Compound  Space group  Case  Method  True compressive stress at 0.8% compression [GPa]  True compressive stress at 2% compression [GPa]  True compressive stress at 4% compression [GPa]  True compressive stress at 6% compression [GPa]  True compressive stress at 8% compression [GPa]  True compressive stress at 10% compression [GPa]
SiO2  P3121, trigonal  α-quartz, uniaxial compression along [2-1-10], all other stress components relaxed  r2SCAN  0.62  1.58  3.25  5.04  6.97  8.81